Computed values

Task: estimate the DFT (r2SCAN) result for Hf3Ti2Al3 [P63/mcm].
Answer: modulus of elasticity in shear 75.2 GPa, modulus of elasticity 187 GPa, Poisson's ratio (μ) 0.24, volumetric mass density 7.91 g/cm³, hydrostatic bulk modulus 119 GPa and universal anisotropic index 0.05

Q: What does DFT (r2SCAN) give for cubic K2PaNpO6 [Fm-3m]?
A: The total magnetic moment per atom is 0.2 μB per atom.

Task: estimate the r2SCAN+rVV10 result for monoclinic TlAgHgS2 [C2/m].
Answer: volume per atom 25 A^3/atom

Q: What does DFT (r2SCAN) give for tetragonal Mn2CoNi2PtAl2 [P-4m2]?
A: The mean Bader charge on manganese atoms is 0.65 e, the mean Bader charge on cobalt atoms is -1.17 e, the mean Bader charge on nickel atoms is -0.84 e, the mean Bader charge on platinum atoms is -2.16 e and the mean Bader charge on aluminum atoms is 1.86 e.

Q: What does r2SCAN+rVV10 give for monoclinic C10H8N4O14SYb2 [C2/c]?
A: The formation energy per atom is -1.1 eV atom⁻¹.

Task: estimate the DFT (r2SCAN) result for tetragonal Pt6GaSi [I-42m].
Answer: Pt 5d projected DOS at the Fermi level (states/eV per Pt atom) 0.62, Ga 4s projected DOS at the Fermi level (states/eV per Ga atom) 0.10, Ga 4p projected DOS at the Fermi level (states/eV per Ga atom) 0.092 and Si 3p projected DOS at the Fermi level (states/eV per Si atom) 0.087

Q: What does DFT (r2SCAN) give for monoclinic Fe5Si [C2/m]?
A: The volume per atom is 12 A^3/atom.

Task: estimate the r2SCAN+rVV10 result for In4Se3S [P63mc].
Answer: Pugh's ratio B/G 1.84, speed of longitudinal sound waves 3.07 km/s, transverse speed of sound 1.72 km/s, v_m 1.92 km/s, Debye temperature 186 K and minimum lattice thermal conductivity 0.39 W m⁻¹ K⁻¹